Calculated properties

When HfFeCoSi2 (space group I-4m2) is calculated with r2SCAN meta-GGA, the first-neighbor distance r(Co–Si) is 2.21 Å, the first-neighbor distance r(Fe–Si) is 2.21 Å and the first-neighbor distance r(Hf–Si) is 2.91 Å.

We ran r2SCAN meta-GGA on Y3MgAgAu2Cd2 (space group Amm2) and found that its Im ε_inter at ħω = 3 eV is 7.4 and its Im ε_inter at ħω = 5 eV is 6.6.

We ran r2SCAN meta-GGA on Sc3Ni (space group Pnma) and found that its magnetization M is 0.0 μ_B/atom.

When Rb3ZnNi2F9 (space group P-3m1) is calculated with r²SCAN+U, the mean Bader basin volume V_Bader of Rb is 21.1 Å^3, the mean Bader basin volume V_Bader of Zn is 8.5 Å^3, the mean Bader basin volume V_Bader of Ni is 8.8 Å^3 and the mean Bader basin volume V_Bader of F is 12.8 Å^3.

When V2Ni5Ru (space group Pbam) is calculated with r2SCAN meta-GGA, the volume is 11 Å³ per atom.

We ran r2SCAN meta-GGA on Y2NbRh5Ga2 (space group P4/mbm) and found that its Vzz(Y) is -3.91 ×10²¹ V/m², its quadrupole asymmetry parameter for yttrium is 0.69, its Vzz(Nb) is -2.30 ×10²¹ V/m², its quadrupole asymmetry parameter for niobium is 0.00, its Nb NQCC (absolute value) is 17.8 MHz and its highest nuclear quadrupole resonance frequency of niobium is 2.96 MHz.

When Zr4C2SbTe (space group P-6m2) is calculated with r2SCAN meta-GGA, the volume is 18 Å³ per atom.

When TlAgGeSe3 (space group P2_1/m) is calculated with r²SCAN+rVV10, the 6s orbital population per Tl atom (occupied states) is 1.9, the occupied Tl 6s band center relative to the valence band maximum is -4.70 eV, the 6p orbital population per Tl atom (occupied states) is 1.0, the 4d orbital population per Ag atom (occupied states) is 9.8, the occupied Ag 4d band center relative to the valence band maximum is -3.77 eV and the 4s orbital population per Ge atom (occupied states) is 1.3.

We ran r2SCAN meta-GGA on BaCuIn (space group Pnma) and found that its formation enthalpy is -0.3 eV/atom.

When MgZr (space group Pmmn) is calculated with r2SCAN meta-GGA, the magnetization M is 0.0 μ_B/atom.

We ran r2SCAN meta-GGA on ScZrSn (space group P4/nmm) and found that its ρ × λ (worst axis) is 79.8 ×10⁻¹⁶ Ω m².

When BaRhIrCu (space group R3m) is calculated with r2SCAN meta-GGA, the C11 is 237 GPa, the C12 is 93.6 GPa, the C13 is 19.0 GPa, the C33 is 125 GPa, the C44 is 8.7 GPa and the C14 is 5.3 GPa.

When zircon-type ScPO4 (space group I4_1/amd) is calculated with r2SCAN meta-GGA, the Vzz(Sc) is 0.23 ×10²¹ V/m², the quadrupole asymmetry parameter for scandium is 0.00, the Sc NQCC (absolute value) is 1.21 MHz, the highest nuclear quadrupole resonance frequency of scandium is 0.260 MHz, the Vzz(P) is -0.84 ×10²¹ V/m² and the quadrupole asymmetry parameter for phosphorus is 0.00.

When Ba2La2NiTe2O12 (space group R-3) is calculated with r²SCAN+U, the 3d orbital population per Ni atom (occupied states) is 8.2, the occupied Ni 3d band center relative to the valence band maximum is -2.44 eV, the 5s orbital population per Te atom (occupied states) is 0.7, the occupied Te 5s band center relative to the valence band maximum is -8.78 eV, the 5p orbital population per Te atom (occupied states) is 1.2 and the occupied Te 5p band center relative to the valence band maximum is -4.87 eV.

We ran r2SCAN meta-GGA on YHfRu2 (space group Fm-3m) and found that its DOS at the Fermi level is 0.40 per eV per atom.

When La4AgAl3 (space group P4/mmm) is calculated with r2SCAN meta-GGA, the ρ × λ (worst axis) is 34.4 ×10⁻¹⁶ Ω m².